Calculated properties

## hexagonal TaW₂N₃ [P6̄2c, no. 190], (101̄0) face, film 8.7 angstroms in thickness
GGA-PBEsol results
work function: 4.45 eV